Computed values

Q: What does optB88-vdW//rev-vdW-DF2 give for the reaction Si2H6* → 2 SiH3* on Co/Si-terminated CoSi(100) precovered with 1.3 iPr-amd per nm² (1.56 nm² cell, iPr-amd: N,N'-diisopropylacetamidinate) (remark: the same calculation in rev-vdW-DF2 missed its lab check on clean surfaces' barriers; the barrier may be too high, as the path starts above the reactants' lowest state)?
A: The reverse activation energy relative to the separately adsorbed products is 1.62 eV and the transition-state energy referenced to the vapor-phase reactant is -0.93 eV.

Task: estimate the r2SCAN+rVV10//rev-vdW-DF2 result for the reaction NH3* → NH2* + H* on Mo(110) precovered with 12.5 CO per nm² (1.12 nm² cell) (remark: the same calculation in rev-vdW-DF2 missed its lab check on clean surfaces' barriers).
Answer: reverse activation energy relative to the separately adsorbed products 1.51 eV